Simulation summary

[scalar-relativistic r2SCAN] an isolated pair of neutral Li and Ag atoms, lowest electronic state found, spin-unrestricted: number of excess majority-spin electrons at a distance of 1.4 Å = 0.00, number of excess majority-spin electrons at a distance of 1.5 Å = 0.00, number of excess majority-spin electrons at a distance of 1.6 Å = 0.00, number of excess majority-spin electrons at a distance of 1.8 Å = 0.00, number of excess majority-spin electrons at a distance of 2 Å = 0.00
[scalar-relativistic CCSD(T)] an isolated pair of neutral Cl and Ca atoms, lowest electronic state found, spin-unrestricted (remark: unlike r2SCAN's): number of excess majority-spin electrons at a distance of 1 Å = 1
[scalar-relativistic Hartree-Fock] Co + Zr system (two neutral atoms in free space), unrestricted formalism, lowest electronic state obtained (remark: unlike r2SCAN's): number of excess majority-spin electrons at a distance of 0.5 Å = 3
[scalar-relativistic r2SCAN] O + Na system (two neutral atoms in free space), unrestricted formalism, lowest electronic state obtained (remark: spin-contaminated, so the true ground state's may differ): number of excess majority-spin electrons at a distance of 0.4 Å = 1
[scalar-relativistic PBE0] Xe + Ba system (two neutral atoms in free space), unrestricted formalism, lowest electronic state obtained (remark: unlike r2SCAN's): number of excess majority-spin electrons at a distance of 0.35 Å = 0.00
[scalar-relativistic ωB97M-V] Ti + Sn system (two neutral atoms in free space), unrestricted formalism, lowest electronic state obtained (remark: unlike r2SCAN's): number of excess majority-spin electrons at a distance of 2 Å = 2
[scalar-relativistic MP2] Ca + Ga system (two neutral atoms in free space), unrestricted formalism, lowest electronic state obtained (remark: unlike r2SCAN's): number of excess majority-spin electrons at a distance of 1 Å = 1, number of excess majority-spin electrons at a distance of 1.6 Å = 3, number of excess majority-spin electrons at a distance of 2.6 Å = 1
[scalar-relativistic LDA] system of two uncharged Hg atoms in free space, unrestricted formalism, lowest electronic state obtained (remark: unlike r2SCAN's): number of excess majority-spin electrons at a distance of 0.5 Å = 2
[scalar-relativistic r2SCAN] In + Ba system (two neutral atoms in free space), unrestricted formalism, lowest electronic state obtained: number of excess majority-spin electrons at a distance of 0.35 Å = 3, number of excess majority-spin electrons at a distance of 0.4 Å = 1, number of excess majority-spin electrons at a distance of 0.45 Å = 1, number of excess majority-spin electrons at a distance of 0.5 Å = 1, number of excess majority-spin electrons at a distance of 0.7 Å = 1, number of excess majority-spin electrons at a distance of 0.8 Å = 3
[scalar-relativistic ωB97M-V] system of two uncharged Ni atoms in free space, unrestricted formalism, lowest electronic state obtained (remark: unlike r2SCAN's): number of excess majority-spin electrons at a distance of 0.5 Å = 0.00, number of excess majority-spin electrons at a distance of 1.2 Å = 0.00, number of excess majority-spin electrons at a distance of 1.3 Å = 0.00
[scalar-relativistic Hartree-Fock] In + Hg system (two neutral atoms in free space), unrestricted formalism, lowest electronic state obtained (remark: unlike r2SCAN's): number of excess majority-spin electrons at a distance of 0.6 Å = 3, number of excess majority-spin electrons at a distance of 1.5 Å = 3, number of excess majority-spin electrons at a distance of 1.6 Å = 3
[scalar-relativistic r2SCAN] an isolated pair of neutral Sn and Pb atoms, lowest electronic state found, spin-unrestricted (remark: spin-contaminated, so the true ground state's may differ): number of excess majority-spin electrons at a distance of 0.5 Å = 0.00
[scalar-relativistic ωB97M-V] Fe + Br system (two neutral atoms in free space), unrestricted formalism, lowest electronic state obtained (remark: unlike r2SCAN's): number of excess majority-spin electrons at a distance of 0.4 Å = 1, number of excess majority-spin electrons at a distance of 1 Å = 1
[scalar-relativistic r2SCAN] Sn + Pt system (two neutral atoms in free space), unrestricted formalism, lowest electronic state obtained (remark: spin-contaminated, so the true ground state's may differ): number of excess majority-spin electrons at a distance of 0.6 Å = 0.00
[scalar-relativistic ωB97M-V] V + Br system (two neutral atoms in free space), unrestricted formalism, lowest electronic state obtained (remark: unlike r2SCAN's): number of excess majority-spin electrons at a distance of 1.2 Å = 2, number of excess majority-spin electrons at a distance of 1.3 Å = 2, number of excess majority-spin electrons at a distance of 1.4 Å = 2, number of excess majority-spin electrons at a distance of 1.5 Å = 2, number of excess majority-spin electrons at a distance of 1.6 Å = 2
[scalar-relativistic r2SCAN] system of two uncharged Ne atoms in free space, unrestricted formalism, lowest electronic state obtained: number of excess majority-spin electrons at a distance of 1.5 Å = 0.00, number of excess majority-spin electrons at a distance of 1.6 Å = 0.00, number of excess majority-spin electrons at a distance of 1.8 Å = 0.00, number of excess majority-spin electrons at a distance of 2 Å = 0.00, number of excess majority-spin electrons at a distance of 2.2 Å = 0.00, number of excess majority-spin electrons at a distance of 2.4 Å = 0.00